We ran PBEsol on tetragonal Y-Sc-Cu compound YScCu [I4mm] (remark: without LO-TO splitting) and found that its highest Γ-point phonon frequency is 185 cm-1.
When Zn5S2SeTe2 [Cm] (+2% biaxial strain in the (001) plane, other dimensions held) is calculated with HSE06, the calculated direct band gap is 1.847 eV, the E_strain is 7.828 meV per atom and the mean in-plane stress (negative in compression) is 2.506 GPa.
When monoclinic BeZn4Se2Te3 [Cm] is calculated with r2SCAN, the calculated band gap is 1.7 eV.
When BaCa3Se4 [P63/mmc] is calculated with r2SCAN, the average volume per atom is 28 Å3/atom.
We ran r2SCAN+D4 on rhombohedral In4NAs3 [R3m] and found that its density of states N(E) averaged over approximately EF ± 0.2 eV is 0.079 states/eV per atom.
When ZnHg3S3Te [Pmn21] is calculated with Stillinger-Weber (force field), the bulk modulus B is 66 GPa.
We ran TASK on rhombohedral Na2LiInBr6 (sodium lithium indium bromide) [R3] and found that its effective mass of electrons is 1.77 m_0.
When LiMgLaPd2 [F222] is calculated with r2SCAN, the calculated density is 6.226 g cm⁻³, the average distance from each atom to its closest neighbor is 2.791 Å, the Mg–neighbour distance averaged over the 8 closest atoms is 2.769 Å and the Li–neighbour distance averaged over the 8 closest atoms is 2.769 Å.